Relaxed structures from a DFT study of cleavage through a sheet of Sc on Ti sites in the (100) plane of TiN (Fm-3m); 2.79 Sc per nm² or 1 per 4 primitive cells of the plane, neutral cell, cut between atomic planes 2.12 Å apart, with Ti and N outermost on both sides

They can include metastable forms, forms that only their symmetry keeps from distorting, and reference structures, such as a clean host or a free molecule. Many lattices were held, and may come from another functional. Learned potentials proposed many of the starting structures, and made any amorphous part.

A slab (24 N, 1 Sc and 23 Ti atoms), relaxed in r2SCAN with the first 16 atoms held:
48
Lattice="5.9841 0 0 0 5.9841 0 0 0 23.1" pbc="T T F"
N 1.497 1.495 10.481
N 4.489 1.495 10.481
Ti 0.001 2.991 10.481
Ti 2.993 2.991 10.481
N 1.497 4.487 10.481
N 4.489 4.487 10.481
Ti 0.001 5.983 10.481
Ti 2.993 5.983 10.481
Ti 1.497 1.495 12.597
Ti 4.489 1.495 12.597
N 0.001 2.991 12.597
N 2.993 2.991 12.597
Ti 1.497 4.487 12.597
Ti 4.489 4.487 12.597
N 0.001 5.983 12.597
N 2.993 5.983 12.597
N 1.497 1.495 6.209
N 4.489 1.495 6.197
N 1.497 4.487 6.197
N 4.489 4.487 6.211
Ti 0.001 0 6.375
Ti 2.992 0 6.375
Ti 0.001 2.99 6.375
Ti 2.992 2.99 6.375
Ti 1.497 1.495 8.386
Ti 4.489 1.495 8.379
N 0.001 2.991 8.36
N 2.993 2.991 8.36
Ti 1.497 4.487 8.379
Ti 4.489 4.487 8.388
N 0.001 5.983 8.36
N 2.993 5.983 8.36
N 1.497 1.495 14.724
N 4.489 1.495 14.718
Ti 3 2.999 14.686
Ti 5.977 2.999 14.686
N 1.497 4.487 14.718
N 4.489 4.487 14.74
Ti 3 5.976 14.686
Ti 5.977 5.976 14.686
Ti 1.497 1.495 16.694
Ti 4.489 1.495 16.696
Ti 1.497 4.487 16.696
N 0.034 0.033 16.877
N 2.959 0.033 16.877
N 0.034 2.958 16.877
N 2.959 2.958 16.877
Sc 4.489 4.487 16.907

A periodic cell of the crystal with a sheet of the guest (ScTi23N24), relaxed in r2SCAN:
{"group": "P4/mmm", "cell": {"a": 5.984, "c": 12.773}, "sites": [["N", "1a", 0, 0, 0], ["N", "1c", 0.5, 0.5, 0], ["N", "2f", 0, 0.5, 0], ["N", "2g", 0, 0, 0.3336], ["N", "2h", 0.5, 0.5, 0.3298], ["N", "4i", 0, 0.5, 0.333], ["N", "4k", 0.246, 0.246, 0.5], ["N", "8r", 0.25, 0.25, 0.166], ["Sc", "1d", 0.5, 0.5, 0.5], ["Ti", "1b", 0, 0, 0.5], ["Ti", "2e", 0, 0.5, 0.5], ["Ti", "2g", 0, 0, 0.1675], ["Ti", "2h", 0.5, 0.5, 0.1655], ["Ti", "4i", 0, 0.5, 0.1663], ["Ti", "4j", 0.2503, 0.2503, 0], ["Ti", "8r", 0.2482, 0.2482, 0.3317]]}
